Calculated properties

C on Si's site near the interface of SiO2 on the polar faces of 4H-SiC (model 3), 0.8 Å into the 4H-SiC from interface 1, the Si face, (0001), of 4H-SiC against SiO2, at a site bonded to 3 C + 1 O by HSE06 (remark: one site in one model; this method missed its lab check) -> trap energy E_T − E_V for the 0/-1 transition, with E_V of 4H-SiC 2.38 eV, thermodynamic charge-transition level ε(0/-1) below the conduction-band minimum of 4H-SiC 0.75 eV, 0/-1 CTL referenced to the VBM of amorphous SiO2 4.90 eV, separation between the amorphous SiO2 conduction-band edge and the 0/-1 trap level, E_C − E_t 2.57 eV, trap energy E_T − E_V for the -1/-2 transition, with E_V of 4H-SiC 3.01 eV, thermodynamic charge-transition level ε(-1/-2) below the conduction-band minimum of 4H-SiC 0.12 eV